Simulation summary

## AlAsGaSb (#1)
GGA-PBEsol results
lattice constant a: 4.176 Å
b lattice parameter: 4.176 Å
lattice parameter c: 5.917 Å
ρ_calc: 4.722 g/cm^3
average nearest-neighbour interatomic distance: 2.525 Å
average distance d_avg from Al to the 4 nearest atoms: 2.563 Å

## β-NaFeO2-type MgN₂Si, substitutional nickel impurity at the silicon site (NiSi), sublattice concentration 1/8
r²SCAN results
lattice constant a: 5.306 Å
b lattice parameter: 6.486 Å
lattice parameter c: 4.988 Å
avg. dopant–NN distance (4 neighbors): 1.863 Å
ΔV/V (per-atom volumes): 1.196 %

## Al₂Cu₄TiZn (#123), substitutional gallium impurity at the zinc site (GaZn), sublattice concentration 1/4
r²SCAN results
lattice constant a: 4.021 Å
lattice parameter c: 6.524 Å
avg. dopant–NN distance (12 neighbors): 2.652 Å
ΔV/V (per-atom volumes): 0.290 %

## rhodplumsite (Pb₂Rh₃S₂)
r²SCAN results
lattice constant a: 5.751 Å
lattice parameter c: 13.94 Å
experiment: a = 5.73 Å (rhodplumsite)